In4Al2N3As3 (P3m1), at 3 GPa by r²SCAN → electronic density of states near the Fermi level (within about 0.4 eV) 0.100 states/eV per atom
CoHfGe (Pnma, no. 62), [010] axis strained uniaxially by +0.5% by r²SCAN → electronic density of states near the Fermi level (within about 0.4 eV) 0.659 states/eV per atom, energy relative to the unstrained structure 0.247 meV atom⁻¹, longitudinal stress in uniaxial tension (+) or compression (−) 1.020 GPa